Calculated properties

H/Si(001)-(2×1), band of the scissor of GeH2 bonded to two Si (one mode per cell) at the reacting site before the step H* + H* → H2(g) (with both atoms from the first of two neighbouring top atoms that aren't dimerised (SiH-H and GeH-H); each site atom also has an outer H), 2.4 nm² surface cell
functional: GGA-PBEsol
remark: not checked against measurements; rough, from few k-points
infrared band strength per cell, summed over the two in-plane axes: 13 km/mol

amorphous SiO2 with 4.1 Si-CH3 per nm², band of the antisymmetric C-H stretch of CH3 bonded to Si (11 modes per cell), 1.5 nm² surface cell
functional: GGA-PBEsol
remark: not checked against measurements; one small patch, and a learned potential made the glass
out-of-plane IR intensity per cell: 4.0 km/mol

hydroxylated monoclinic HfO2(-111), with 2.3 terminal OH and 2.3 bridging OH per nm², band of the bend of OH bonded to two Hf (the higher in wavenumber of 2 such; one mode per cell) at the reacting site before the step Mo(CO)6 → Mo(CO)5* + CO, 1.3 nm² cell
functional: GGA-PBEsol
remark: not checked against measurements; rough, from few k-points
infrared band strength per cell, summed over the two in-plane axes: 120 km/mol

β-Si3N4(0001) surface terminated with 6.0 NH2 and 6.0 NH per nm², band of the scissor of NH2 bonded to two Si (one mode per cell) at the reacting site before the step N-MoCl4* + NH3 → N-MoCl3(NH2)* + HCl (earlier: MoCl5 binds at N-H and loses Cl as HCl; one surface proton had also moved), 1.5 nm² surface cell
functional: r²SCAN+rVV10
remark: not checked against measurements
out-of-plane IR intensity per cell: 24 km/mol